interstitial H in loosely packed, low-density amorphous InGaZnO4 (5.24 g/cm³), charge -1, H coordinated by 2 Zn (1.64 Å, 1.80 Å), nearest-neighbour O of H at 2.69 Å
functional: r²SCAN
remark: a learned potential made the glass; this method's wavenumbers just missed their lab check
highest harmonic wavenumber of H: 1422 cm-1
Bader charge of H: -0.43 e